EuIr2Ge2 (I4/mmm): calculated and measured properties

Lattice constant a: calculated: PBE 4.197 Å; PBEsol 4.138 Å | experiment: 4.172 Å (CeAl2Ga2 type)
Lattice constant c: calculated: PBEsol 10.44 Å; PBE 10.58 Å | experiment: 10.543 Å (CeAl2Ga2 type)